Simulation summary

Within DFT-PBEsol, Na3WO3F3 (R3, #146) is found to have a mean electronic relative permittivity of 2.489, a long-wavelength refractive index (mean over directions) of 1.578 and a birefringence (extraordinary less ordinary index) of -0.084.
Within HSEsol, Ba2LaPt3Sn3 (R32, #155) is found to have a calculated band gap of 0.00 eV.
Within DFT (r2SCAN), CaBiO3 (R3, #146) (at 10 GPa) is found to have a lattice constant a of 5.788 Å, a lattice constant c of 14.00 Å, a density of 7.286 g/cm³, a mean distance to the nearest neighbour of 2.136 Å, a shortest distance from O to its first shell of neighbours of 2.046 Å and a longest distance from O to its first shell of neighbours of 2.292 Å.
HgZn2CdSSe3 (Cm) was studied in hybrid DFT (HSE06), where its mean distance from Zn to its 4 nearest neighbours equals 2.457 Å and its mean distance from Cd to its 4 nearest neighbours equals 2.612 Å.